A Ge_La center in hexagonal La2O3 (P-3m1) (charge 0, spin 1/2, about C3v symmetry, nucleus: La with 7 O at 2.39 to 2.74 Å, 5.78 Å from the atom with the most spin, mean of 3 alike) was studied in r2SCAN on HSE06 geometries (remark: this charge is never the stable one; the isotropic part lacks core polarization), where its ¹³⁹La isotropic hyperfine coupling constant equals 8.02 MHz and its ¹³⁹La dipolar hyperfine term A_dip (A∥ = A_iso + 2A_dip) equals 0.50 MHz.